Calculated properties

the gas-phase dissociative electron attachment e⁻ + CF3CH2OCF2CHF2 → CHF2CF2OCHCF3⁻ + H (parent molecule: 1,1,2,2-tetrafluoroethyl 2,2,2-trifluoroethyl ether) was studied in r²SCAN-D4//ωB97X-D3(BJ) (remark: not checked against measurements), where its thermochemical threshold energy at 0 K equals 2.04 eV.
Within DFT-HSE06, Co on Ga's site in wurtzite GaN (P63mc) (net spin 4 μB at charge 0 and 3 μB at charge -1) (remark: such values missed their lab check) is found to have a relaxation energy (charge 0, from the geometry of charge -1) of 0.51 eV, a Huang Rhys factor (charge 0, from the geometry of charge -1) of 7.3, an effective phonon energy (charge 0, along the 0/-1 configuration coordinate) of 64 meV, a relaxation energy (charge -1, from the geometry of charge 0) of 0.51 eV, a Huang Rhys factor (charge -1, from the geometry of charge 0) of 7.4 and an effective phonon energy (charge -1, along the 0/-1 configuration coordinate) of 62 meV.
free-standing single layer of 1T-ZrSe<sub>2</sub> with one Se atom missing was studied in dielectric-dependent range-separated hybrid r²SCAN, where its most stable charge with Fermi level in mid gap equals 2 e, its highest stable charge equals 2 e and its lowest stable charge equals 0.00 e.
An In atom (neighbours O at 2.05, 2.11, 2.12, 2.12 and 2.32 Å; nearest metal Zn at 3.23 Å; 2.29 Å from the defect) at an O vacancy (charge +1; the missing O was bonded to 3 In and 1 Ga; nearest metals In at 2.1 Å, In at 2.3 Å, Ga at 2.7 Å, In at 2.8 Å and In at 3.6 Å) in amorphous InGaZnO<sub>4</sub> cooled from the melt at 270 K/ps was studied in HSE06 on r²SCAN geometries (remark: not checked against measurements; a learned potential made the glass; it may ionize in a larger cell; this method's Ga and In couplings were 30 to 70% too small in two measured radicals; the isotropic part lacks core polarization; this form is never the stable one in HSE06), where its isotropic ¹¹⁵In hyperfine coupling equals 123 MHz, its principal ¹¹⁵In hyperfine value (smallest in size) equals 116 MHz, its principal ¹¹⁵In hyperfine value (middle in size) equals 117 MHz and its principal ¹¹⁵In hyperfine value (largest in size) equals 136 MHz.
Within HSE06 on r²SCAN geometries, an In atom (bonded to 5 O; 2.87 Å from the defect) at an O vacancy holding two H (charge +2; as one H on metal and a hydroxyl; the missing O was bonded to 3 In and 1 Zn; nearest metals Zn at 1.9 Å, In at 2.0 Å, In at 2.3 Å, In at 2.9 Å and Zn at 3.7 Å) in amorphous In-Ga-Zn oxide (In:Ga:Zn = 1:1:2) (remark: such values missed their lab check, which had only other elements; a learned potential made the glass) is found to have a quadrupole coupling C_Q of ¹¹⁵In of 295 MHz.
the reaction Ti(CH3NCH2)(N(CH3)2)2(Cp)* → Ti(N(CH3)2)2(Cp)* + CH3NCH2* on N/Ti-terminated TiN(100) was studied in rev-vdW-DF2, where its Ti-N distance in the transition state (breaking bond) equals 2.99 Å, its magnitude of the transition state's imaginary frequency (rigid slab) equals 98 cm-1, its net Bader charge on the adsorbate in the transition state equals -0.41 e and its zero-point correction to the forward barrier equals -0.01 eV.
the aqueous cleavage of the Si-Br bond of SiH(SiH3)2-Br (a cluster model of silicon after a halogen's etch) by OH⁻ (3 further explicit waters, etchant at 1 mol/L, direct path with no adduct) was studied in ωB97M-V/SMD//B3LYP-D4 (remark: this method missed its lab check; rough, as its top isn't a saddle), where its Gibbs energy barrier at 25 °C (largest rise from the reactants or any minimum reached first) equals 34.5 kJ/mol, its log10 of the Eyring rate per bond in s⁻¹ (25 °C, 1 mol/L of etchant) equals 6.7 and its log10 of the second-order Eyring rate constant per bond in L mol⁻¹ s⁻¹ (25 °C, dilute limit) equals 6.7.
Within DFT-HSE06, monoclinic (P21/c) ZrO2 with Y on 3.12% of the cation sites and Ta on 3.12% of the cation sites (stress-free, one quasi-random Zr30YTaO64 cell) (remark: not checked against measurements) is found to have a mean optical permittivity of 4.51.